Computed values

## beta-Ga₂O₃, Co_Ga defect, charge -1, spin 3/2, on the Ga site with 6 O at a mean 2.00 Å, about Cs symmetry, nucleus: Co with 6 O at 2.00 to 2.18 Å, part of the defect and with the most spin
DD-PBE0 on HSE06 geometries results
remark: not checked against measurements
⁵⁹Co nuclear quadrupole coupling constant: -102 MHz

## monoclinic HfO₂ (space group P2₁/c), Coᵢ defect, charge 0, spin 1/2, about C1 symmetry, nucleus: Co with 4 O at 1.92 to 2.16 Å and 5 Hf at 2.60 to 2.75 Å, part of the defect and with the most spin
DD-PBE0 on HSE06 geometries results
remark: not checked against measurements
⁵⁹Co nuclear quadrupole coupling constant: 118 MHz